DFT results

Calculations on Bi₂AuPr (P4/nmm, no. 129) with PBEsol with Hubbard-I f levels yield a calculated Hubbard-I band gap, where it vanishes or is determined by a 4f level of 0.0 eV.

Calculations on Al₂Pt₅Ce (I4/mmm, no. 139) with PBEsol with Hubbard-I f levels yield a calculated Hubbard-I band gap, where it vanishes or is determined by a 4f level of 0.0 eV.

With PBEsol with Hubbard-I f levels, we obtain for PdEuAs (P6₃/mmc, no. 194) a calculated Hubbard-I band gap, where it vanishes or is determined by a 4f level of 0.0 eV.

With PBEsol with Hubbard-I f levels, we obtain for BeEuSiO₄ (I4̄, no. 82) a calculated Hubbard-I band gap, where it vanishes or is determined by a 4f level of 3.5 eV.

Calculations on Ru₂Mg₁₁Tb₃ (P4/mmm, no. 123) with PBEsol with Hubbard-I f levels yield a calculated Hubbard-I band gap, where it vanishes or is determined by a 4f level of 0.0 eV.

With PBEsol with Hubbard-I f levels, we obtain for EuSO₄ (I4₁/a, no. 88) a calculated Hubbard-I band gap, where it vanishes or is determined by a 4f level of 3.5 eV.

With PBEsol with Hubbard-I f levels, we obtain for EuLiO₂ (Pnma, no. 62) a calculated Hubbard-I band gap, where it vanishes or is determined by a 4f level of 3.4 eV.

With PBEsol with Hubbard-I f levels, we obtain for InEu₂N (Cmcm, no. 63) a calculated Hubbard-I band gap, where it vanishes or is determined by a 4f level of 0.0 eV.

With PBEsol with Hubbard-I f levels, we obtain for hexagonal Eu₂O₃ a calculated Hubbard-I band gap, where it vanishes or is determined by a 4f level of 3.3 eV.

Calculations on NaEuO(SO4) (Cmme) with PBEsol with Hubbard-I f levels yield a calculated Hubbard-I band gap, where it vanishes or is determined by a 4f level of 2.9 eV.

Calculations on MoEuLi₃N₄ (I222, no. 23) with PBEsol with Hubbard-I f levels yield a calculated Hubbard-I band gap, where it vanishes or is determined by a 4f level of 1.6 eV.

Calculations on Al₄Au₃U (P4/mmm, no. 123) with PBEsol with Hubbard-I f levels yield a calculated Hubbard-I band gap, where it vanishes or is determined by a 4f level of 0.0 eV.

With PBEsol with Hubbard-I f levels, we obtain for KYbSi2O6 (C2/c) a calculated Hubbard-I band gap, where it vanishes or is determined by a 4f level of 4.3 eV.

Calculations on PtCe₂Si₃ (P6/mmm, no. 191) with PBEsol with Hubbard-I f levels yield a calculated Hubbard-I band gap, where it vanishes or is determined by a 4f level of 0.0 eV.

Calculations on TiEuO₃Br (C2/m, no. 12) with PBEsol with Hubbard-I f levels yield a calculated Hubbard-I band gap, where it vanishes or is determined by a 4f level of 2.9 eV.

With PBEsol with Hubbard-I f levels, we obtain for PbAuPr (P6₃/mmc, no. 194) a calculated Hubbard-I band gap, where it vanishes or is determined by a 4f level of 0.0 eV.